Calculated properties

| crystal | symmetry | system | theory | average DOS within approximately ±0.4 eV of the Fermi level [states/eV per atom] |
|---|---|---|---|---|
| Y4Co2NiGa | Pmm2, No. 25 | - | WC | 0.918 |
| BiSbTe3 | C2/m, No. 12 | substitutional P on the Te site (next to 4 Te), x_P = 16.7% | GGA-PBEsol | 0.432 |
| V3Sn | P4/mmm, No. 123 | - | OFR2 | 0.920 |
| PtNi3Ge2 | P4mm | Ga substituting for Ge (next to 5 Ni and 4 Pt), 1 in 8 | GAM | 0.258 |